Computed values

formula  system  theory  remark  result
clean strained Si(001)-(2×1), ε∥ = +3.0%  reaction Si2H6(g) → Si2H5* + H* (dissociative adsorption) at the two atoms of one dimer (bare Si and bare Si), 2.51 nm² supercell  rev-vdW-DF2//r²SCAN+rVV10  not checked against measurements  adsorption energy prior to reaction, negative for binding -0.61 eV; reaction energy relative to the separated reactants -2.36 eV
α-cristobalite SiO2(101) with 4.9 single silanols per nm²  reaction O-Mo(NtBu)2(NMe2)* + H2O → O-Mo(NtBu)2(OH)* + HNMe2 (co-reactant's ligand exchange; following O-H* + Mo(NtBu)2(NMe2)2 → O-Mo(NtBu)2(NMe2)* + HNMe2; the grafted Mo is bonded to one O of the surface), 1.63 nm² cell  rev-vdW-DF2//r²SCAN+rVV10  not checked against measurements  adsorption energy prior to reaction, negative for binding -0.69 eV; overall reaction energy, from separated reactants to separated products 0.12 eV; energy change from the separated reactants to the separated products, at the energetically preferred site found 0.02 eV; reaction energy excluding product desorption (separated reactants to adsorbed products) -0.65 eV; E_des (product) 0.77 eV